At the DFT (r2SCAN) level, In4Hf3O12 (R3, #146) shows an enthalpy of formation of -2.7 eV/atom.
According to r2SCAN+rVV10, AuSiAs (Cc, #9) has an enthalpy of formation of 0.1 eV/atom.
According to DFT (r2SCAN), Sc2TiBe3Si3 (P-62m, #189) has an enthalpy of formation of -0.6 eV/atom.
According to DFT-PBE, CaCu3Ge4O12 (Im-3, #204) has an enthalpy of formation of -1.4 eV/atom.
At the r2SCAN+U level, Mn2ScSbO6 (R3, #146) shows an enthalpy of formation of -2.4 eV/atom.
At the r2SCAN+rVV10 level, CrCl (C2/m, #12) shows an enthalpy of formation of -0.8 eV/atom.
According to r2SCAN+rVV10, CaBe(OH)4 (Cc, #9) has an enthalpy of formation of -1.9 eV/atom.
At the DFT (r2SCAN) level, Sr2CuFeN2 (P42/mnm) shows an enthalpy of formation of -0.5 eV/atom.
According to DFT (r2SCAN), Tl4BaSCl4 (I4/m, #87) has an enthalpy of formation of -1.4 eV/atom.
According to hybrid DFT (HSE06), LiBi2OsO6 (R3, #146) has an enthalpy of formation of -1.2 eV/atom.
According to r2SCAN+D4, GeTe2 (Pc) has an enthalpy of formation of 0.1 eV/atom.
According to DFT (r2SCAN), RbLi4Br5 (C2, #5) has an enthalpy of formation of -1.8 eV/atom.
According to DFT (r2SCAN), Sr2MgMn3Sb4 (C2, #5) has an enthalpy of formation of -0.7 eV/atom.
At the r2SCAN+rVV10 level, Li3FeF6 (R-3) shows an enthalpy of formation of -3.0 eV/atom.
At the DFT (r2SCAN) level, LaCo2B3 (I4/mmm, #139) shows an enthalpy of formation of -0.2 eV/atom.
According to DFT (r2SCAN), Ni5Zn2Ge (Pmm2, #25) has an enthalpy of formation of -0.2 eV/atom.
According to DFT-PBE, thortveitite-type Mg2As2O7 has an enthalpy of formation of -1.8 eV/atom.
At the DFT (r2SCAN) level, Rb2PtAs2 (P21/c) shows an enthalpy of formation of -0.5 eV/atom.
At the DFT-PBE level, Sc2Cu2Be15 (R-3m, #166) shows an enthalpy of formation of -0.2 eV/atom.
According to r2SCAN+D4, HgBr2 (Cmc21) has an enthalpy of formation of -0.6 eV/atom. In the lab, it shows a formation enthalpy of -170.7 kJ/mol (298 K).
At the DFT (r2SCAN) level, ZrIr2Be (Fm-3m, #225) shows an enthalpy of formation of -0.7 eV/atom.
According to DFT (r2SCAN), Ni4Be4P (P63/mmc, #194) has an enthalpy of formation of -0.3 eV/atom.
According to DFT-PBE, BaCoAs (P63/mmc, #194) has an enthalpy of formation of -0.5 eV/atom.
At the DFT (r2SCAN) level, Si3O6N (Cmc21, #36) shows an enthalpy of formation of -2.7 eV/atom.